At the r²SCAN+rVV10 level, 5 Fe atoms clustered on an α-cristobalite SiO$_{2}$(101) surface having 4.9 single surface hydroxyls (one OH per Si) per nm² (lowest-lying isomer found, unreacted with the support) (remark: this method missed its lab check; rests on an intact structure that is metastable against reacting with the surface) shows a binding energy per atom against isolated adatoms (positive if bound) of 1.66 eV, an energy per atom relative to the bulk metal of 2.42 eV, a binding energy per atom against free atoms (positive if bound) of 2.47 eV and an energy to split into adsorbed clusters of 3 and 2 atoms of 3.83 eV. At the r²SCAN level, Si-site W impurity at the 90-degree Shockley partial dislocation in elemental silicon (space group Fd$\bar{3}$m, #227) (Burgers vector 1/6⟨112⟩, line along ⟨110⟩, glide plane (111), core structure: glide set, with the single-period reconstruction, one defect per 15.4 Å of line) (remark: not checked against measurements) shows a transition level above the bulk valence band (0/-1, at the core) of 0.44 eV.